DFT results

ωB97X-D3(BJ) gives gaseous HfCp2(OH)2 (name: bis(cyclopentadienyl)dihydroxohafnium) a O-Hf-O angle of 102 degrees.